trigonal Be2ThN2 [P-3m1] by r2SCAN => modulus of elasticity in shear 175 GPa, elastic modulus 402 GPa
monoclinic KSiHS [P21/m] by r2SCAN+rVV10 => modulus of elasticity in shear 10.8 GPa, elastic modulus 28.6 GPa
baddeleyite-type NbON [P21/c] by r2SCAN => modulus of elasticity in shear 124 GPa, elastic modulus 321 GPa
hexagonal Nd2MgN2Se [P63/mmc] by r2SCAN => modulus of elasticity in shear 22.4 GPa, elastic modulus 62.5 GPa